Simulation summary

Compound, experimental value, Method, Remark, Result
gold(100)/tin dioxide (110) interface, "Au on SnO2: Schottky barrier for electrons = 0.98 eV (298 K, photoresponse)", r²SCAN+rVV10 with HSE06 band edges, this method failed a lab check: a barrier's change between two metals on one substrate, electron barrier -0.0490 eV; hole barrier 2.90 eV
InGaP2(110) with a sodium overlayer, -, r²SCAN with HSE06 band edges, this method failed a lab check: a barrier's change between two contacts on one III–V crystal; this method failed a lab check: a barrier's change between two nitrides or other such compounds on Si or Ge, electron barrier 0.553 eV; hole barrier 1.18 eV
iridium(111)/sodium sulfide (111) interface, -, r²SCAN+rVV10 with HSE06 band edges, this method failed a lab check: a barrier's change between two metals on one substrate, electron barrier 2.34 eV; hole barrier 1.24 eV
aluminum(111)/magnesium telluride (11-20) interface, -, r²SCAN+rVV10 with HSE06 band edges, this method failed a lab check: a barrier's change between two metals on one substrate, electron barrier 1.47 eV; hole barrier 1.64 eV
zirconium tritelluride (001)/magnesium oxide (100) interface, -, r²SCAN+rVV10 with HSE06 band edges, this method failed a lab check: a barrier's change between two metals on one substrate, electron barrier 5.31 eV; hole barrier 1.38 eV
bcc tungsten(110)/magnesium germanium nitride (010) interface, -, r²SCAN+rVV10 with HSE06 band edges, this method failed a lab check: a barrier's change between two metals on one substrate, electron barrier 1.38 eV; hole barrier 2.78 eV
Ga2AsSb(001) with a lutetium overlayer, -, r²SCAN with HSE06 band edges, this method failed a lab check: a barrier's change between two contacts on one III–V crystal; this method failed a lab check: a barrier's change between two nitrides or other such compounds on Si or Ge, electron barrier -0.262 eV; hole barrier 0.673 eV
"silver(110)/HgCdTe2(100) [zincblende (110)] interface, lattice match 2", -, r²SCAN+rVV10 with HSE06 band edges, this method failed a lab check: a barrier's change between two metals on one substrate, electron barrier 0.00377 eV; hole barrier 0.429 eV
Ba3SnO(111)/hexagonal boron nitride (0001) interface, -, r²SCAN+rVV10 with HSE06 band edges, this method failed a lab check: a barrier's change between two metals on one substrate, electron barrier 2.26 eV; hole barrier 3.26 eV
"tantalum dioxide (100)/disilicon dinitride oxide (100) interface, lattice match 2", -, r²SCAN+rVV10 with HSE06 band edges, this method failed a lab check: a barrier's change between two metals on one substrate, electron barrier 3.42 eV; hole barrier 3.23 eV
titanium nitride (100)/ScNiBi(110) interface, -, r²SCAN+rVV10 with HSE06 band edges, this method failed a lab check: a barrier's change between two metals on one substrate, electron barrier 0.349 eV; hole barrier -0.145 eV
interface between titanium(0001) and strontium hafnate (001) (orthorhombic perovskite type), -, r²SCAN+rVV10 with HSE06 band edges, -, electron barrier 0.966 eV